Simulation summary

* trigonal Be2MgP2 in P-3m1, trigonal: DFT (r2SCAN) density 2.43 g/cm³, energy above competing phases -81 meV/atom, cohesive energy 3.79 eV/atom
* trigonal Mo3InN5 in P3m1, trigonal: DFT (r2SCAN) density 7.90 g/cm³, energy above competing phases 43 meV/atom, cohesive energy 5.22 eV/atom, states at Fermi level 0.11 per eV per atom
* triclinic CoCuBi2O6 in P1, triclinic: HSE06+D3 formation energy -1.0 eV per atom
* BaCu3Ga5 in P4/mbm: DFT (r2SCAN) density 7.00 g/cm³, energy above competing phases 79 meV/atom, cohesive energy 3.35 eV/atom, states at Fermi level 0.34 per eV per atom
* RhGeAs in Pmn21, no spin: DFT (r2SCAN) volume 17 Å³ per atom
* RbNiO2 in I-42d: r2SCAN+U bulk modulus 66 GPa
* monoclinic RuZnAg2O4 in P2/c, monoclinic: DFT (r2SCAN) volume 13 Å³ per atom
* tetragonal V5Mn6Mg9O20 in I-4m2, tetragonal: r2SCAN+U formation energy -2.5 eV per atom
* orthorhombic NbGdSiN4 in Pna21, orthorhombic: DFT (r2SCAN) (remark: the magnetic order is undecided) magnetic moment 0.0 μB per atom
* monoclinic N2S3Cl2 in P21, monoclinic, non-spin-polarized: r2SCAN+rVV10 density 2.21 g/cm³, cohesive energy 2.91 eV/atom
* tetragonal AlMg2CuTe4(102) surface in I-42m, tetragonal: r2SCAN+rVV10 surface energy 0.5 J/m²
* hexagonal TiAlSe3 in P63/mmc, hexagonal: r2SCAN+rVV10 density 4.61 g/cm³, energy above competing phases 90 meV/atom, cohesive energy 4.45 eV/atom, states at Fermi level 0.23 per eV per atom